a-HfO2 (6.7 OH/nm²), reaction O-H* + Hf(NEtMe)4 → O-Hf(NEtMe)3* + HNEtMe (Hf(NEtMe)4 = tetrakis(ethylmethylamido)hafnium) at a full inhibitor layer of aniline (bound by aniline + OH* → C6H6N* + H2O; 4.2 per nm²), less one molecule per cell,, 10 Pa gas pressure, 1.19 nm² cell | transition-state theory on HSE06-D3(BJ)//r2SCAN+rVV10 (remark: not checked against measurements; a surface atom is drawn up, over an unknown barrier; an unconfirmed saddle; crowded by its periodic images; one patch of a glass that a learned potential made; with estimated vibrations) | log10 of the net rate per site in s⁻¹, ignoring competing reactions (150 °C): -8.3 | log10 of the net rate per site in s⁻¹, ignoring competing reactions (250 °C): -7.6 | log10 of the net rate per site in s⁻¹, ignoring competing reactions (350 °C): -7.1
amorphous SiO2 with 4.1 OH per nm², reaction O-H* + Ta(NtBu)(NMe2)3 → O-Ta(NtBu)(NMe2)2* + HNMe2 (Ta(NtBu)(NMe2)3 = (tert-butylimido)tris(dimethylamido)tantalum) at a full inhibitor layer of (dimethylamino)trimethylsilane (bound by SiMe3(NMe2) + H* → SiC3H9* + C2H7N; 2.8 per nm²), 1.45 nm² cell, gas at 10 Pa | transition-state theory on ωB97M-V//r2SCAN+rVV10 (remark: not checked against measurements; from a constrained structure, not a true saddle; one patch of a glass that a learned potential made; the slab has a lower form; with estimated vibrations) | log10 of the net rate per site in s⁻¹, ignoring competing reactions (150 °C): -17.8 | log10 of the net rate per site in s⁻¹, ignoring competing reactions (250 °C): -15.2 | log10 of the net rate per site in s⁻¹, ignoring competing reactions (350 °C): -13.4
clean TiN(100) surface, reaction Si2Cl6 → SiCl3* + SiCl3*, 10 Pa gas pressure, 1.16 nm² cell | transition-state theory on optB88-vdW//r2SCAN+rVV10 (remark: r2SCAN+rVV10 missed its lab check on sticking probabilities; the adsorbed molecule has a nearly broken bond; the product can fall back, so it assumes a further step that takes 1 s) | log10 of the net rate per site in s⁻¹, ignoring competing reactions (250 °C): 0.4 | log10 of the net rate per site in s⁻¹, ignoring competing reactions (350 °C): 0.3
bare W(110), reaction HfCp(NMe2)3 → Hf(C5H5)(NMe2)2* + NMe2* (HfCp(NMe2)3 = (cyclopentadienyl)tris(dimethylamido)hafnium) at a full inhibitor layer of butanethiol (bound by BuSH → C4H9S* + ½ H2; 6.1 per nm²), 1.48 nm² cell, gas at 10 Pa | transition-state theory on r2SCAN+rVV10 (remark: not checked against measurements; from a constrained structure, not a true saddle; the final products' energy is unknown; with estimated vibrations) | log10 of the net rate per site in s⁻¹, ignoring competing reactions (150 °C): -113.7 | log10 of the net rate per site in s⁻¹, ignoring competing reactions (250 °C): -93.4 | log10 of the net rate per site in s⁻¹, ignoring competing reactions (350 °C): -79.5